Calculated properties

We ran HSE06 on Pt3ZrGe2Si2 (Pm, #6) (remark: doubtful: it includes the strain energy of another functional's geometry) and found that its formation energy per atom is -0.64 eV atom⁻¹.